First-principles data

an independent-particle absorption spectrum (r²SCAN+rVV10, shifted to HSE06's gap) gives ordered MgGe₀.₅Si₀.₅N₂ in Pmn2₁ a computed absorption onset offset E_onset − Eg of 0.31 eV, a 589 nm birefringence of 0.049 and a refractive index at a wavelength of 589 nm of 2.08.

G0W0 from r²SCAN, with spin-orbit coupling where it matters, averaged at 300 K, over all directions predicts that wurtzite AlN in P63mc has an average effective mass of holes in one-shot GW of 0.961 m_e.